DFT results

Calculations on α-niobium dioxide in #88 with GGA-PBE yield a formation energy of -2.53 eV/atom. Measurements on NbO2 (I41/a) find a formation enthalpy of -796.2 kJ/mol (298 K).